DFT results

crystal	space group	theory	remark	result
Ca8Y7Bi8SnSe32	C2/m	HSEsol	the magnetic order is undecided	total magnetic moment per atom 0.02 μB/atom
Zn8Ge4Si4AsP15 (01-2) surface	P1	r²SCAN	-	surface formation energy 0.92 J m-2
EuRh3B (100) surface	Pm-3m	r2SCAN+rVV10	-	surface formation energy 2.17 J m-2
SrCaTbBiO6	P21	r2SCAN+rVV10	-	average volume per atom 14.3 Å³/atom